Simulation summary

Ce2NiGa10 intermetallic (I4/mmm, no. 139) by DFT (r2SCAN) (remark: doubtful) => spin polarisation near the Fermi level 59.85 %
titanium zinc nitride Ti3ZnN (P6_3/mmc, no. 194), (10-10) facet, 14.7 Å thick film by hybrid DFT (HSE06) => density of states within about 0.2 eV of the Fermi level 0.374 states/eV per atom
IrCo intermetallic (Pnma, no. 62), (0 0 1) facet, 10.3 Å thick film by HISS (remark: doubtful) => work function 4.56 eV
Mg2VI6 (P-31m) by r²SCAN+D3(BJ) => largest spin moment on one atom 2.780 μB
ordered Ta0.25Nb0.75Ni (I4mm, no. 107) by DFT (r2SCAN) => formation energy -0.16 eV per atom
NbS2 (R3m), sheet, 2 layers by r²SCAN+D3(BJ) => density of states within about 0.2 eV of the Fermi level 0.615 states/eV per atom
SnGeSeTe (0 1 0) (R3m, no. 160), 8.3 Å thick film by DFT (PBEsol) => ionization potential 4.68 eV
potassium silver arsenide K3Ag3As2 (R-3m, no. 166) by hybrid DFT (HSE06) => calculated band gap 1.83 eV